First-principles data

Within MS-PBEl, InNb2C MAX phase (space group P63/mmc) is found to have a formation energy of -0.5 eV/atom.